Calculated properties

1. 2H-CuYO2 (P6_3/mmc), (10-10)-plane biaxial strain: +1.6%, cell clamped out of plane: GGA-PBEsol strain energy 7.252 meV per atom, average in-plane stress (tensile positive) 4.935 GPa
2. Al4PAs2Sb (R3m), +1% uniaxial strain along [0001]: PET-MAD-S 1.6 (machine-learned potential) strain energy 0.839 meV per atom, uniaxial stress (+ tensile, − compressive) 1.162 GPa
3. CaYSeS (R3m), +1.2% shear strain between [0001] and [1-100]: MACE-MPA-0 (machine-learned potential) strain energy 0.603 meV per atom, tangential stress 0.689 GPa
4. GaAl3N2P2 (P3m1), +4.5% biaxial strain in the (0001) plane: DFT-LDA strain energy 36.88 meV per atom, average in-plane stress (tensile positive) 7.981 GPa
5. anatase TiO2, uniaxial strain ∥ [110]: +1.5%: Buckingham (force field) strain energy 1.267 meV per atom, uniaxial stress (+ tensile, − compressive) 2.408 GPa
6. CdI2-type HfS2, uniaxial strain ∥ [11-20]: -3%: r²SCAN+D3(BJ) strain energy 10.05 meV per atom, uniaxial stress (+ tensile, − compressive) -4.829 GPa
7. Al2GaScN4 (Cmmm), uniaxial strain ∥ [100]: +1.5%: PET-OMAD-S (machine-learned potential) strain energy 2.497 meV per atom, uniaxial stress (+ tensile, − compressive) 5.503 GPa
8. WNa3O3F3 (R3), uniaxial strain ∥ [0001]: +2.4%: r²SCAN+D3(BJ)-ATM strain energy 1.340 meV per atom, uniaxial stress (+ tensile, − compressive) 1.384 GPa